Within LDA (VWN), the iron ruthenium rhodium germanide FeRuRhGe [#216] is found to have a net magnetic moment μ of 1.02 μB/atom.

Within PBEsol+D3(BJ), AlAsO4 [P21] is found to have a theoretical band gap of 4.33 eV.

InGa4P2Bi3 [#160] was studied in DFT-r2SCAN, where its density of states within about 0.2 eV of the Fermi energy equals 0.070 states/eV per atom.

Within PBEsol+D3(BJ), the cesium rubidium thallium chloride Cs2RbTlCl4 [#139] (-2% strain applied along the [001] axis) (remark: without LO-TO splitting) is found to have an ω_max(Γ) of 174 cm⁻¹.

YNi4Cu [F-43m] was studied in DFT-r2SCAN (remark: without LO-TO splitting), where its ω_max(Γ) equals 340 cm⁻¹.

Within DFT-r2SCAN, the sodium silver gold fluoride Na3Ag2AuF6 [#12] (biaxially strained by -0.8% in the (001) plane) (remark: without LO-TO splitting) is found to have an ω_max(Γ) of 516 cm⁻¹.

Within MACE-MPA-0 (machine-learned potential), Y4VP2Se [#10] is found to have a compression modulus of 71 GPa.

Within DFT-PBEsol, HfZr2Pt3Ga3 intermetallic [#38] is found to have an E_f of -1.00 eV atom⁻¹.